DFT results

| Crystal | Symmetry | System | Theory | e²Qq/h of ¹¹⁵In [MHz] | Voronoi spin population of the atom [electrons] |
|---|---|---|---|---|---|
| bixbyite In2O3 | Ia-3 | Tc on In's site, charge +2, spin 1, on the In site with 6 O at a mean 2.19 Å, about C2 symmetry, nucleus: In with 6 O at 2.15 to 2.34 Å, 3.4 Å from the atom with the most spin, mean of 2 alike | PBEsol on HSE06 geometries | 191 | 0.013 |